Relaxed structures from a DFT study of a Si vacancy near the interface of HfSiO4 on Si(001)

They can include metastable forms and reference structures, such as a clean host or a free molecule. Learned potentials proposed many of the starting structures, and made any amorphous part.

A periodic cell (H4Hf19O88Si122, charge -2), relaxed in HSE06:
233
Lattice="10.8885 0 0 0 10.8885 0 -1.2979 0.0441 32.6726" pbc="T T T"
O 1.163 3.928 0.146
O 3.556 6.805 0.119
O 9.231 1.408 0.195
Si 0.217 5.22 0.518
Si 4.789 5.763 0.477
Si 5.589 10.233 0.499
Si 10.332 0.325 0.74
Si 8.089 2.481 0.672
Si 7.391 8.643 0.705
Si 2.238 2.878 0.827
Si 2.515 7.919 0.763
Si 6.453 1.231 1.812
Si 9.29 4.168 1.795
Si 6.406 6.858 1.86
Si 3.806 9.515 1.911
Si 9.157 9.564 1.95
Si 3.812 4.147 1.963
Si 1.002 1.397 2.117
Si 1.07 6.729 2.112
Si 5.16 2.676 3.209
Si 7.847 5.474 3.156
Si 7.818 0.02 3.342
Si 5.081 8.137 3.349
Si 10.522 8.165 3.291
Si 2.432 10.869 3.299
Si 10.533 2.829 3.365
Si 2.469 5.426 3.444
Si 3.773 1.376 4.64
Si 6.522 4.073 4.572
Si 9.154 6.806 4.632
Si 1.043 9.512 4.647
Si 9.174 1.411 4.689
Si 1.043 4.094 4.747
Si 6.463 9.524 4.687
Si 3.779 6.817 4.777
Si 5.108 0.017 6.032
Si 10.573 0.015 6.001
Si 2.406 2.7 6.049
Si 7.823 2.758 6.044
Si 5.174 5.412 6.023
Si 10.536 5.478 6.031
Si 7.828 8.158 6.035
Si 2.378 8.184 6.073
Si 1.036 1.35 7.414
Si 6.452 1.389 7.402
Si 3.775 4.078 7.387
Si 9.201 4.103 7.41
Si 1.002 6.823 7.411
Si 6.499 6.784 7.42
Si 9.213 9.53 7.372
Si 3.748 9.556 7.419
Si 7.85 0.019 8.716
Si 2.386 5.442 8.729
Si -0.323 2.732 8.765
Si 5.091 2.732 8.794
Si 7.855 5.44 8.804
Si -0.345 8.17 8.78
Si 5.121 8.17 8.752
Si 2.389 10.897 8.802
Si 9.181 1.373 10.113
Si 1.051 4.093 10.133
Si 3.734 6.807 10.094
Si 1.012 9.53 10.144
Si 6.512 9.542 10.091
Si 3.724 1.39 10.184
Si 6.487 4.065 10.154
Si 9.221 6.789 10.177
Si -0.357 0.019 11.477
Si 5.176 0.037 11.453
Si 7.841 2.704 11.529
Si -0.323 5.387 11.539
Si 5.099 5.46 11.454
Si 2.385 8.156 11.481
Si 7.865 8.201 11.489
Si 2.33 2.735 11.575
Si 3.794 9.566 12.749
Si 6.434 6.862 12.787
Si 6.54 1.284 12.929
Si 0.851 1.412 12.931
Si 9.261 3.959 12.926
Si 3.792 4.099 12.869
Si 1.038 6.797 12.877
Si 9.159 9.611 12.882
Si 2.409 0.046 14.031
Si 7.83 5.439 14.005
Si 5.18 2.728 14.228
Si 2.437 5.45 14.238
Si -0.318 8.242 14.179
Si 5.139 8.271 14.171
Si 8.029 0.146 14.409
Si -0.576 2.364 14.719
Si 1.032 4.012 15.446
Si 9.091 6.862 15.383
Si 3.68 1.393 15.498
Si 6.691 4.026 15.518
Si 1.158 9.601 15.476
Si 3.885 6.827 15.551
Si 6.562 9.532 15.635
Si 0.034 0.592 16.347
Si 8.686 3.05 16.534
Si -0.452 5.401 16.547
Si 5.697 5.822 16.684
Si 7.324 7.563 16.831
Si 2.785 8.509 16.808
Si 4.93 10.792 16.79
Si 2.129 2.562 16.907
H 9.78 0.048 17.115
O 9.354 4.391 17.266
O 1.022 1.405 17.516
O 3.881 9.646 17.541
O 0.352 6.321 17.623
O 8.549 2.033 17.806
O 5.384 0.842 18.079
H 5.309 5.517 18.084
O 2.183 8.174 18.307
O 2.567 3.063 18.395
O 7.627 7.557 18.464
Hf 0.627 7.193 19.295
O 3.183 0.637 19.6
Si 4.804 1.014 19.564
O -0.311 0.433 19.747
Hf 8.882 1.737 19.74
O 9.934 8.562 19.725
Hf 1.549 2.084 19.827
Hf 3.231 9.402 19.794
O 9.836 5.893 19.956
O -0.091 3.255 20.054
O 7.546 0.42 20.184
O 5.107 2.448 20.22
O 4.18 7.74 20.154
O 8.355 3.621 20.306
O 4.337 5.054 20.267
O 1.957 6.262 20.35
Hf 8.266 7.298 20.284
O 1.294 9.234 20.281
Si -0.209 9.85 20.438
O 5.239 10.548 20.42
Si 9.735 4.377 20.622
Si 3.522 6.372 20.759
Si 4.222 3.606 20.977
O 2.698 3.134 21.052
O 7.619 9.005 21.204
Si 6.673 10.394 21.335
O 7.063 6.24 21.624
O 1.384 0.944 21.819
O 9.362 1.667 22.014
O 3.191 9.772 22.023
O -0.613 9.905 21.999
O 9.94 4.716 22.209
O 3.633 6.567 22.344
O 9.303 7.359 22.305
O 4.889 3.873 22.481
O 6.945 0.591 22.554
O 5.769 9.255 22.568
Si 2.655 0.299 22.651
O 3.805 1.361 22.927
Si 8.047 1.698 23.013
Si 9.662 6.015 23.147
Hf 7.359 8.022 23.129
Hf -0.188 0.42 23.212
O 7.362 3.133 23.275
Hf 6.561 5.058 23.261
Hf 4.147 8.226 23.28
O 5.768 6.984 23.858
O 8.27 5.872 24.004
O 2.075 8 23.987
O 1.829 10.9 24.035
O 0.063 6.153 24.097
Hf 4.543 2.703 24.167
O 8.901 1.019 24.273
O 7.869 9.133 24.626
Si 1.323 6.827 24.83
O -0.249 10.062 24.901
O 5.677 1.349 24.99
O 5.633 4.389 25.149
O 2.413 5.689 25.235
O 3.938 9.201 25.165
O 2.998 3.148 25.324
Hf 1.694 9.455 25.644
Hf 8.851 10.355 25.734
O 0.902 7.705 26.124
Si 2.516 4.409 26.213
Si 5.895 1.116 26.548
Si 4.484 9.284 26.692
O 7.427 0.69 26.895
O -1.07 1.19 26.953
O 1.071 4.274 26.958
O 5.03 10.755 27.038
O 5.611 8.182 27.073
O 1.197 10.663 27.149
Hf 5.702 4.429 27.176
O 5.611 2.504 27.294
O 3.588 4.622 27.446
O 8.975 9.222 27.38
O 3.143 9.121 27.556
O 7.615 4.705 27.742
Si 0.2 0.77 27.805
O 1.112 2.003 28.416
Si 5.782 7.654 28.618
Hf 8.399 1.085 28.655
O 5.184 6.14 28.652
Hf 0.585 4.088 28.795
O 9.555 3.195 28.888
Si 8.474 8.898 28.871
Si 8.627 4.578 28.993
O 7.375 7.694 28.955
O 3.501 0.825 29.114
O -0.944 5.588 29.087
O -0.591 0.274 29.165
O 7.841 10.262 29.459
Si 2.274 1.685 29.61
O 5.232 3.798 29.591
O 4.903 8.553 29.609
Hf 3.678 5.033 29.726
O 1.592 5.707 29.67
Hf 3.34 9.757 29.702
O 7.167 2.065 29.769
O -1.101 8.491 29.809
O 2.387 3.301 29.901
O 1.594 8.791 29.957
O 7.709 4.529 30.336
Si 6.542 3.372 30.445
Hf 0.142 6.998 30.44
O 1.523 0.69 30.651
Hf 0.161 10.098 30.763
O 3.931 5.385 31.621
O 3.821 10.236 31.612
O -0.966 6.077 31.769
O 6.128 3.154 31.981
H 6.518 8.28 32.01
O 0.382 8.411 32.078
O -1.066 10.769 32.091
H 1.632 2.221 32.397

A periodic cell (H4Hf19O88Si122), relaxed in HSE06:
233
Lattice="10.8885 0 0 0 10.8885 0 -1.2979 0.0441 32.6726" pbc="T T T"
O 3.597 6.825 0.145
O 9.268 1.429 0.217
O 1.193 3.941 0.163
Si 0.244 5.234 0.519
Si 4.822 5.774 0.485
Si 5.616 10.245 0.499
Si 8.117 2.499 0.676
Si 7.424 8.658 0.709
Si 10.366 0.342 0.759
Si 2.267 2.89 0.839
Si 2.542 7.934 0.763
Si 6.482 1.244 1.813
Si 9.321 4.188 1.796
Si 6.443 6.874 1.867
Si 3.835 9.531 1.913
Si 3.845 4.16 1.972
Si 9.185 9.58 1.961
Si 1.036 1.415 2.142
Si 1.099 6.744 2.114
Si 5.197 2.689 3.214
Si 7.887 5.492 3.163
Si 7.847 0.04 3.346
Si 10.558 8.18 3.295
Si 2.481 10.888 3.313
Si 10.557 2.855 3.372
Si 2.499 5.445 3.445
Si 5.114 8.157 3.35
Si 6.561 4.087 4.575
Si 9.199 6.818 4.641
Si 1.077 9.535 4.644
Si 3.835 1.385 4.662
Si 9.192 1.44 4.693
Si 6.498 9.542 4.691
Si 1.083 4.108 4.751
Si 3.809 6.84 4.772
Si 10.608 0.053 5.983
Si 2.448 2.705 6.044
Si 5.208 5.429 6.005
Si 10.58 5.486 6.043
Si 7.87 8.181 6.028
Si 5.18 0.035 6.073
Si 7.84 2.771 6.073
Si 2.418 8.216 6.07
Si 9.249 9.581 7.346
Si 1.075 1.363 7.41
Si 3.825 4.079 7.365
Si 9.243 4.1 7.419
Si 1.052 6.847 7.402
Si 6.531 6.804 7.39
Si 3.787 9.586 7.428
Si 6.513 1.399 7.497
Si 2.458 5.455 8.685
Si -0.305 8.235 8.724
Si 5.17 8.192 8.732
Si 2.412 0.031 8.815
Si 7.984 0.04 8.81
Si -0.263 2.738 8.785
Si 5.066 2.736 8.846
Si 7.877 5.452 8.764
Si 6.536 4.059 10.122
Si 1.096 4.153 10.092
Si 3.82 6.778 10.051
Si 9.207 6.899 10.055
Si 1.082 9.508 10.146
Si 6.522 9.589 10.085
Si 9.423 1.336 10.27
Si 3.61 1.447 10.28
Si -0.281 5.565 11.347
Si 5.135 0.065 11.426
Si 5.167 5.449 11.436
Si 2.459 8.098 11.413
Si 7.865 8.216 11.45
Si 7.908 2.683 11.474
Si 2.172 2.85 11.751
Si -0.004 10.845 11.756
Si 9.322 4.135 12.644
Si 3.785 9.537 12.692
Si 1.077 6.802 12.83
Si 6.503 6.829 12.784
Si 9.257 9.528 12.83
Si 6.492 1.354 12.858
Si 3.816 4.151 12.858
Si 0.172 2.804 13.548
Si 2.099 10.857 13.673
Si 7.875 5.365 14.054
Si 5.109 2.714 14.224
Si 2.512 5.531 14.225
Si -0.344 8.119 14.181
Si 5.174 8.285 14.153
Si 7.913 10.903 14.191
Si 9.569 1.521 14.986
Si 3.48 1.299 15.273
Si 1.086 4.046 15.329
Si 1.141 9.529 15.336
Si 9.07 6.808 15.44
Si 6.624 4.005 15.548
Si 3.908 6.883 15.556
Si 6.542 9.549 15.665
Si -0.124 0.213 16.477
Si -0.476 5.291 16.521
Si 8.5 2.921 16.635
Si 5.673 5.84 16.691
Si 4.812 10.81 16.705
Si 1.99 2.422 16.792
Si 2.749 8.529 16.772
Si 7.312 7.567 16.864
O 9.406 4.18 17.184
O 0.876 1.268 17.299
H 9.874 10.416 17.442
O 3.833 9.654 17.472
O 0.38 6.119 17.62
O 8.387 1.929 17.898
O 5.234 0.898 17.968
H 5.29 5.5 18.082
O 2.049 8.228 18.218
O 2.388 2.94 18.274
O 7.618 7.559 18.472
Hf 0.597 7.141 19.245
Si 4.755 1.019 19.508
O 3.133 0.643 19.576
O 9.934 8.543 19.713
O -0.306 0.421 19.766
Hf 8.858 1.698 19.834
Hf 3.197 9.42 19.844
Hf 1.53 2.103 19.91
O 9.808 5.877 19.939
O 4.152 7.734 20.002
O -0.107 3.256 20.085
O 7.507 0.395 20.201
O 5.081 2.448 20.165
O 4.35 5.056 20.221
O 8.334 3.609 20.31
O 1.962 6.252 20.27
Hf 8.25 7.295 20.321
O 1.283 9.197 20.307
O 5.208 10.55 20.356
Si -0.215 9.824 20.451
Si 9.705 4.374 20.637
Si 3.529 6.385 20.681
O 2.709 3.177 21.02
Si 4.25 3.621 20.962
O 7.602 9.003 21.211
Si 6.622 10.378 21.35
O 7.055 6.236 21.622
O 1.379 0.958 21.832
O 9.327 1.648 22.019
O 3.184 9.786 22.005
O -0.621 9.897 22.007
O 9.915 4.726 22.216
O 3.637 6.626 22.254
O 9.292 7.363 22.294
O 4.899 3.878 22.461
O 5.737 9.261 22.536
O 6.905 0.591 22.559
Si 2.652 0.309 22.666
O 3.8 1.376 22.91
Si 8.019 1.678 23.037
Hf 7.347 8.028 23.143
Hf -0.199 0.395 23.248
Si 9.656 6.03 23.155
O 7.355 3.126 23.291
Hf 6.561 5.049 23.289
Hf 4.137 8.221 23.299
O 5.746 6.99 23.853
O 8.258 5.903 24.008
O 2.091 7.991 23.991
O 1.825 10.891 24.039
O 0.059 6.171 24.093
Hf 4.547 2.705 24.176
O 8.891 1.001 24.278
O 7.849 9.149 24.621
Si 1.329 6.823 24.834
O -0.254 10.05 24.912
O 5.664 1.343 24.997
O 5.631 4.395 25.138
O 2.415 5.676 25.216
O 3.947 9.216 25.164
O 3.004 3.143 25.324
Hf 1.714 9.446 25.68
Hf 8.848 10.343 25.764
O 0.915 7.696 26.131
Si 2.519 4.407 26.214
Si 5.895 1.118 26.557
Si 4.491 9.29 26.696
O 7.428 0.691 26.897
O 9.815 1.183 26.953
O 1.074 4.28 26.954
O 5.61 8.181 27.075
O 5.037 10.756 27.053
Hf 5.704 4.438 27.191
O 1.185 10.662 27.158
O 5.619 2.513 27.291
O 3.592 4.627 27.442
O 8.97 9.203 27.39
O 3.131 9.129 27.535
O 7.616 4.72 27.744
Si 0.197 0.779 27.813
O 1.115 2.011 28.413
Si 5.78 7.659 28.624
Hf 8.397 1.098 28.664
O 5.181 6.145 28.656
Hf 0.59 4.097 28.794
O 9.559 3.208 28.883
Si 8.47 8.901 28.888
Si 8.634 4.593 28.993
O 7.368 7.701 28.974
O 3.511 0.835 29.105
O -0.936 5.602 29.087
O -0.594 0.291 29.177
O 7.843 10.272 29.462
Si 2.282 1.693 29.603
O 5.242 3.808 29.591
O 4.89 8.562 29.603
Hf 3.681 5.04 29.735
O 1.602 5.715 29.672
Hf 3.34 9.776 29.711
O 7.172 2.075 29.781
O -1.102 8.503 29.824
O 2.392 3.308 29.9
O 1.596 8.799 29.954
O 7.719 4.544 30.337
Si 6.552 3.389 30.45
Hf 0.151 7.008 30.432
O 1.541 0.687 30.643
Hf 0.167 10.106 30.764
O 3.95 5.388 31.631
O 3.837 10.25 31.619
O -0.945 6.085 31.774
O 6.15 3.172 31.991
H 6.56 8.294 32.017
O 0.409 8.417 32.082
O -1.03 10.781 32.118
H 1.656 2.221 32.413

A periodic cell (H4Hf19O88Si122, charge +1, net moment 1 μB), relaxed in HSE06:
233
Lattice="10.8885 0 0 0 10.8885 0 -1.2979 0.0441 32.6726" pbc="T T T"
O 1.158 3.93 0.143
O 3.569 6.816 0.128
O 9.228 1.423 0.195
Si 0.221 5.231 0.497
Si 4.797 5.769 0.47
Si 5.594 10.243 0.491
Si 10.33 0.341 0.733
Si 8.085 2.498 0.656
Si 7.395 8.651 0.688
Si 2.235 2.881 0.816
Si 2.522 7.928 0.754
Si 6.452 1.243 1.794
Si 9.292 4.184 1.771
Si 6.412 6.87 1.847
Si 3.812 4.154 1.947
Si 3.81 9.527 1.899
Si 9.156 9.575 1.933
Si 0.996 1.41 2.117
Si 1.072 6.737 2.096
Si 7.853 5.484 3.133
Si 5.16 2.684 3.186
Si 7.817 0.033 3.318
Si 10.524 2.851 3.346
Si 5.084 8.149 3.33
Si 10.525 8.174 3.264
Si 2.436 10.878 3.281
Si 2.47 5.436 3.423
Si 6.524 4.083 4.543
Si 3.778 1.385 4.616
Si 9.16 6.816 4.602
Si 1.045 9.518 4.618
Si 9.161 1.432 4.662
Si 1.046 4.107 4.723
Si 6.464 9.539 4.66
Si 3.779 6.829 4.75
Si 10.577 0.041 5.946
Si 5.11 0.026 6.008
Si 2.412 2.71 6.014
Si 7.802 2.765 6.031
Si 5.177 5.421 5.983
Si 10.54 5.49 6.003
Si 2.38 8.193 6.049
Si 7.833 8.171 5.992
Si 3.785 4.083 7.345
Si 9.219 9.562 7.301
Si 1.04 1.359 7.366
Si 6.426 1.396 7.404
Si 9.202 4.111 7.368
Si 1.013 6.822 7.385
Si 6.497 6.801 7.365
Si 3.749 9.572 7.389
Si 7.861 0.016 8.671
Si -0.311 2.74 8.717
Si 2.414 5.432 8.694
Si 7.849 5.453 8.737
Si -0.336 8.223 8.701
Si 5.122 8.178 8.706
Si 2.385 0.032 8.767
Si 5.039 2.738 8.804
Si 9.201 6.866 10.044
Si 6.505 9.558 10.036
Si 9.213 1.369 10.06
Si 1.062 4.084 10.092
Si 6.481 4.084 10.092
Si 3.757 6.801 10.05
Si 1.04 9.543 10.101
Si 3.62 1.414 10.23
Si -0.277 5.528 11.347
Si 5.171 0.069 11.382
Si 7.855 2.71 11.426
Si 5.106 5.448 11.42
Si 2.407 8.15 11.421
Si 7.834 8.182 11.423
Si -0.357 10.874 11.428
Si 2.197 2.753 11.737
Si 9.329 4.083 12.629
Si 3.867 9.523 12.652
Si 6.503 1.359 12.838
Si 1.079 6.79 12.815
Si 6.495 6.785 12.761
Si 9.203 9.529 12.785
Si 3.797 4.12 12.859
Si 0.158 2.695 13.57
Si 7.922 5.368 14.049
Si -0.317 8.159 14.117
Si 2.581 10.839 14.059
Si 5.191 2.765 14.217
Si 2.51 5.518 14.222
Si 5.207 8.261 14.172
Si 7.906 10.898 14.18
Si 9.55 1.488 15.021
Si 1.102 4.004 15.314
Si 1.159 9.542 15.332
Si 9.126 6.827 15.416
Si 3.702 1.419 15.469
Si 6.676 4.037 15.559
Si 3.909 6.877 15.558
Si 6.59 9.526 15.668
Si -0.099 0.206 16.495
Si -0.437 5.29 16.516
Si 8.522 2.924 16.666
Si 5.691 5.854 16.697
Si 2.021 2.446 16.85
Si 2.78 8.544 16.805
Si 4.933 10.796 16.803
Si 7.367 7.551 16.872
O 9.43 4.194 17.176
O 0.936 1.25 17.261
O 3.882 9.658 17.462
H 9.943 10.384 17.479
O 0.412 6.126 17.609
O 8.425 1.933 17.924
O 5.362 0.843 18.079
H 5.311 5.505 18.086
O 2.054 8.261 18.229
O 2.365 2.964 18.332
O 7.666 7.546 18.473
Hf 0.618 7.142 19.253
O 3.176 0.653 19.598
Si 4.804 1.014 19.588
O 9.958 8.544 19.73
O -0.279 0.418 19.79
Hf 8.879 1.689 19.878
O 9.838 5.874 19.95
Hf 3.22 9.44 19.947
Hf 1.559 2.117 19.999
O 4.171 7.745 19.993
O -0.081 3.254 20.123
O 7.517 0.396 20.242
O 5.111 2.46 20.209
O 4.385 5.063 20.238
O 8.358 3.607 20.32
O 1.994 6.252 20.256
O 1.302 9.185 20.349
Hf 8.273 7.289 20.35
O 5.22 10.55 20.447
Si -0.196 9.82 20.482
Si 9.725 4.375 20.659
Si 3.558 6.395 20.682
Si 4.286 3.641 21.001
O 2.743 3.202 21.076
O 7.623 8.996 21.238
Si 6.649 10.37 21.407
O 7.084 6.228 21.64
O 1.411 0.956 21.867
O 9.35 1.646 22.041
O -0.604 9.901 22.034
O 3.202 9.788 22.056
O 9.928 4.724 22.236
O 3.654 6.647 22.252
O 9.322 7.361 22.302
O 4.932 3.893 22.496
O 6.939 0.583 22.606
O 5.765 9.249 22.58
Si 2.68 0.317 22.72
O 3.831 1.383 22.927
Si 8.051 1.678 23.07
Si 9.684 6.033 23.172
Hf 7.379 8.013 23.174
Hf -0.176 0.387 23.29
O 7.393 3.128 23.318
Hf 6.594 5.037 23.329
Hf 4.173 8.204 23.347
O 5.77 6.974 23.882
O 8.288 5.923 24.03
O 2.122 7.991 24.021
O 0.093 6.17 24.097
O 1.848 10.905 24.086
Hf 4.561 2.714 24.213
O 8.928 1.006 24.306
O 7.873 9.151 24.634
Si 1.354 6.82 24.854
O -0.235 10.039 24.935
O 5.671 1.337 25.012
O 5.648 4.389 25.156
O 2.44 5.67 25.225
O 3.973 9.229 25.18
O 3.007 3.134 25.344
Hf 1.735 9.436 25.719
Hf 8.865 10.338 25.791
Si 2.521 4.403 26.228
O 0.932 7.684 26.153
Si 5.905 1.116 26.572
Si 4.511 9.295 26.712
O 7.439 0.688 26.904
O -1.067 1.179 26.96
O 1.07 4.284 26.954
O 5.627 8.186 27.087
O 5.046 10.761 27.08
Hf 5.709 4.439 27.223
O 1.18 10.639 27.198
O 5.63 2.513 27.299
O 8.97 9.19 27.403
O 3.589 4.623 27.457
O 3.14 9.126 27.534
Si 0.198 0.778 27.828
O 7.619 4.728 27.756
O 1.119 2.013 28.412
Si 5.78 7.663 28.638
Hf 8.396 1.104 28.675
O 5.174 6.154 28.662
Hf 0.588 4.098 28.795
O 9.558 3.211 28.891
Si 8.464 8.901 28.902
Si 8.636 4.597 29.005
O 7.366 7.699 28.998
O 3.513 0.839 29.105
O -0.934 5.605 29.09
O -0.6 0.303 29.19
O 7.838 10.276 29.465
Si 2.285 1.695 29.603
O 5.247 3.82 29.568
O 4.885 8.571 29.607
Hf 3.67 5.044 29.729
O 1.602 5.717 29.666
Hf 3.33 9.779 29.708
O 7.166 2.078 29.787
O -1.103 8.509 29.83
O 2.391 3.31 29.904
O 1.589 8.793 29.954
O 7.718 4.545 30.347
Si 6.545 3.395 30.445
Hf 0.151 7.013 30.425
O 1.544 0.683 30.637
Hf 0.164 10.107 30.764
O 3.942 5.385 31.626
O 3.818 10.25 31.615
O -0.956 6.092 31.763
O 6.115 3.179 31.979
H 6.525 8.286 31.996
O 0.39 8.423 32.081
O -1.052 10.785 32.102
H 1.624 2.208 32.395

A periodic cell (H4Hf19O88Si122, charge -2), relaxed in HSE06:
233
Lattice="10.8885 0 0 0 10.8885 0 -1.2979 0.0441 32.6726" pbc="T T T"
O 1.166 3.977 0.141
O 3.561 6.849 0.112
O 9.232 1.457 0.193
Si 0.215 5.265 0.517
Si 4.791 5.804 0.476
Si 5.589 10.277 0.495
Si 10.332 0.375 0.745
Si 8.088 2.527 0.672
Si 7.395 8.694 0.705
Si 2.239 2.929 0.829
Si 2.52 7.958 0.764
Si 6.449 1.28 1.809
Si 9.289 4.22 1.788
Si 6.407 6.91 1.857
Si 3.804 9.566 1.906
Si 3.811 4.199 1.967
Si 9.156 9.619 1.955
Si 0.997 1.457 2.12
Si 1.068 6.777 2.111
Si 5.161 2.729 3.208
Si 7.853 5.529 3.151
Si 2.432 0.04 3.292
Si 7.816 0.078 3.344
Si 5.083 8.194 3.347
Si 10.526 8.221 3.289
Si 10.53 2.896 3.368
Si 2.47 5.484 3.448
Si 3.767 1.435 4.638
Si 6.526 4.13 4.565
Si 9.157 6.863 4.629
Si 1.043 9.578 4.641
Si 9.166 1.479 4.687
Si 6.458 9.586 4.69
Si 1.04 4.165 4.757
Si 3.777 6.881 4.775
Si 5.097 0.079 6.034
Si 10.575 0.09 5.99
Si 2.403 2.763 6.048
Si 5.18 5.472 6.008
Si 10.543 5.56 6.048
Si 7.834 8.219 6.026
Si 7.813 2.819 6.052
Si 2.383 8.26 6.07
Si 1.038 1.414 7.417
Si 6.427 1.451 7.413
Si 3.782 4.144 7.373
Si 9.21 4.161 7.403
Si 6.498 6.849 7.402
Si 1.01 6.93 7.428
Si 3.741 9.627 7.434
Si 9.213 9.607 7.351
Si 7.835 0.067 8.695
Si 2.414 5.529 8.7
Si 5.122 8.229 8.747
Si 2.383 0.085 8.827
Si -0.321 2.794 8.768
Si 5.049 2.785 8.815
Si 7.86 5.51 8.774
Si -0.312 8.332 8.799
Si 9.177 1.39 10.084
Si 6.466 4.144 10.113
Si 1.098 4.174 10.086
Si 3.737 6.888 10.105
Si 9.221 6.918 10.093
Si 6.493 9.607 10.092
Si 3.649 1.476 10.254
Si 1 9.709 10.253
Si 7.832 2.754 11.432
Si -0.277 5.541 11.388
Si 5.118 5.518 11.448
Si 5.13 0.078 11.456
Si 7.872 8.248 11.46
Si 2.402 8.253 11.496
Si -0.316 0.296 11.64
Si 2.221 2.824 11.68
Si 9.461 3.937 12.634
Si 3.817 4.146 12.846
Si 1.086 6.824 12.85
Si 6.564 6.801 12.784
Si 3.79 9.625 12.823
Si 9.245 9.613 12.809
Si 6.513 1.368 12.87
Si 0.295 2.222 13.25
Si 2.292 0.219 13.929
Si 8.012 5.301 13.991
Si 5.215 8.24 14.137
Si 5.155 2.74 14.236
Si 2.484 5.473 14.239
Si -0.28 8.227 14.165
Si 7.911 10.899 14.254
Si 9.63 1.463 15.014
Si 1.059 3.823 15.147
Si 9.187 6.786 15.387
Si 1.26 9.583 15.38
Si 3.691 1.324 15.48
Si 6.712 4.005 15.502
Si 3.942 6.835 15.54
Si 6.575 9.473 15.682
Si -0.378 5.187 16.426
Si -0.041 0.206 16.559
Si 8.554 2.894 16.605
Si 5.737 5.807 16.656
Si 2.062 2.446 16.808
Si 7.404 7.498 16.825
Si 2.807 8.492 16.769
Si 4.942 10.771 16.805
O 9.445 4.168 17.155
O 0.957 1.281 17.417
H 9.975 10.409 17.542
O 0.464 5.992 17.585
O 3.879 9.627 17.55
O 8.417 1.942 17.915
O 5.407 0.801 18.1
H 5.374 5.463 18.055
O 2.133 8.145 18.239
O 2.407 3.019 18.3
O 7.689 7.5 18.458
Hf 0.633 7.059 19.171
O 3.188 0.628 19.587
Si 4.816 0.982 19.578
O 9.993 8.485 19.711
O -0.301 0.394 19.781
Hf 8.872 1.677 19.82
Hf 1.54 2.054 19.82
Hf 3.232 9.381 19.765
O 9.834 5.83 19.934
O -0.105 3.201 20.081
O 4.171 7.705 20.082
O 7.532 0.367 20.233
O 5.115 2.423 20.223
O 8.344 3.579 20.346
O 4.343 5.027 20.253
O 1.958 6.222 20.29
Hf 8.295 7.262 20.297
O 1.337 9.227 20.276
Si -0.174 9.788 20.436
O 5.226 10.514 20.44
Si 9.729 4.332 20.637
Si 3.52 6.351 20.716
O 2.702 3.113 21.009
Si 4.229 3.584 20.972
O 7.624 8.959 21.213
Si 6.655 10.34 21.372
O 7.08 6.196 21.624
O 1.383 0.918 21.841
O 9.348 1.617 22.041
O 3.204 9.748 22.038
O -0.591 9.847 21.996
O 9.954 4.689 22.218
O 3.612 6.573 22.298
O 9.311 7.322 22.307
O 4.879 3.856 22.48
O 6.934 0.541 22.592
O 5.772 9.215 22.567
Si 2.657 0.271 22.665
O 3.799 1.346 22.932
Si 8.034 1.649 23.046
Hf 7.363 7.976 23.136
Hf -0.186 0.364 23.219
Si 9.67 5.984 23.157
O 7.351 3.089 23.292
Hf 6.566 5.021 23.263
Hf 4.134 8.201 23.279
O 5.758 6.941 23.843
O 8.273 5.842 24.008
O 2.078 7.977 23.999
O 0.064 6.13 24.114
O 1.833 10.868 24.05
Hf 4.54 2.684 24.175
O 8.902 0.977 24.294
O 7.875 9.092 24.629
Si 1.327 6.805 24.841
O -0.248 10.02 24.912
O 5.669 1.329 24.999
O 5.632 4.367 25.152
O 2.424 5.667 25.226
O 3.949 9.183 25.163
O 2.997 3.125 25.334
Hf 1.703 9.432 25.668
Hf 8.852 10.315 25.745
O 0.914 7.676 26.141
Si 2.52 4.394 26.215
Si 5.896 1.1 26.555
Si 4.486 9.275 26.692
O 7.426 0.662 26.896
O 9.812 1.18 26.951
O 1.073 4.276 26.956
O 5.022 10.747 27.048
O 5.616 8.179 27.079
Hf 5.702 4.418 27.183
O 1.188 10.657 27.156
O 5.632 2.492 27.301
O 3.591 4.614 27.445
O 8.974 9.194 27.393
O 3.135 9.113 27.543
O 7.614 4.718 27.737
Si 0.195 0.772 27.806
O 1.106 2.009 28.412
Si 5.779 7.655 28.627
Hf 8.394 1.091 28.653
O 5.176 6.144 28.656
Hf 0.584 4.1 28.794
O 9.555 3.209 28.878
Si 8.468 8.898 28.887
Si 8.63 4.593 28.987
O 7.368 7.695 28.979
O 3.491 0.833 29.106
O -0.94 5.602 29.084
O -0.599 0.285 29.169
O 7.836 10.269 29.457
Si 2.267 1.695 29.607
O 5.235 3.805 29.581
O 4.892 8.559 29.608
Hf 3.676 5.042 29.731
O 1.596 5.719 29.667
Hf 3.336 9.77 29.705
O 7.172 2.076 29.775
O -1.106 8.506 29.826
O 2.384 3.311 29.897
O 1.589 8.809 29.957
O 7.712 4.544 30.328
Si 6.545 3.388 30.442
Hf 0.151 7.021 30.441
O 1.518 0.709 30.656
Hf 0.154 10.121 30.775
O 3.929 5.409 31.621
O 3.822 10.263 31.606
O -0.969 6.116 31.766
O 6.124 3.188 31.977
H 6.526 8.335 32.01
O 0.382 8.443 32.081
O -1.067 10.809 32.098
H 1.636 2.268 32.402
